First-principles data

[r²SCAN+rVV10] Co2Ni5Ga4Sb4 (R3m): net spin moment = 0.0 μ_B/atom
[HSEsol] Ba8Sr7Ca8EuMo8O48 (P1, #1) (remark: the magnetic order is undecided): net spin moment = 0.1 μ_B/atom
[r²SCAN+U] SrTi4(PO4)6 (R-3): net spin moment = 0.0 μ_B/atom
[r2SCAN] Rb2PbW3O12 (R32, #155): net spin moment = 0.0 μ_B/atom
[r2SCAN] NaZr27Bi18N18 (P3m1, #156): net spin moment = 0.0 μ_B/atom
[r2SCAN] CuPt-ordered InGaAs2 (R3m): net spin moment = 0.0 μ_B/atom
[r2SCAN] L10 Ni2FeGa: net spin moment = 1.1 μ_B/atom [lab value: Ni2FeGa (orthorhombic martensite): saturation moment per atom 0.792 μB (5 K)]
[r2SCAN] Hf3W4C7 (P63/mmc): net spin moment = 0.0 μ_B/atom
[LDA] MgRhCd (Cmcm): net spin moment = 0.0 μ_B/atom
[r2SCAN] SrHf2ZrN4 (R-3m, #166): net spin moment = 0.0 μ_B/atom
[r2SCAN] HfTi2N3 (Pnma): net spin moment = 0.0 μ_B/atom
[PBEsol] MnIrTe4 (P-3m1, #164): net spin moment = 0.0 μ_B/atom
[r2SCAN] MnTiN2 (Pna2_1, #33): net spin moment = 0.0 μ_B/atom
[r²SCAN+rVV10] KRu4Ga2As2 (I4/mmm, #139) (remark: the magnetic order is undecided): net spin moment = 0.2 μ_B/atom
[r²SCAN+rVV10] Ag2CdSnSe2S2 (P2/m): net spin moment = 0.0 μ_B/atom
[r2SCAN] Zn5Ga16Si3As24 (P2, #3): net spin moment = 0.0 μ_B/atom